{"formula": "trigonal Mo2In9S4", "sg": "#164", "case": "wavelength: 633, thickness: 10", "xc": "r2SCAN+rVV10, from the optical spectrum", "ħω_p (Drude) [eV]": 6.27}
{"formula": "PtPoI", "sg": "P42/mmc", "xc": "r2SCAN+rVV10, from the optical spectrum", "ħω_p (Drude) [eV]": 4.36}
{"formula": "rhombohedral Li6Cu8Zn15", "sg": "#166", "xc": "r2SCAN, from the optical spectrum", "ħω_p (Drude) [eV]": 7.61}
{"formula": "cubic MgPd2Pb", "sg": "#225", "case": "wavelength: 633, thickness: 10", "xc": "PBEsol, from the optical spectrum", "ħω_p (Drude) [eV]": 6.30}
{"formula": "Zr2B", "sg": "P-3m1", "case": "wavelength: 633, thickness: 10", "xc": "PBEsol, from the optical spectrum", "ħω_p (Drude) [eV]": 4.16}
{"formula": "tetragonal LuPd2Si2", "sg": "#139", "xc": "r2SCAN, from the optical spectrum", "ħω_p (Drude) [eV]": 5.62}
{"formula": "orthorhombic Ca2In", "sg": "#62", "xc": "r2SCAN, from the optical spectrum", "ħω_p (Drude) [eV]": 1.98}
{"formula": "tetragonal Ca2Pd4As3", "sg": "#119", "xc": "r2SCAN, from the optical spectrum", "ħω_p (Drude) [eV]": 3.46}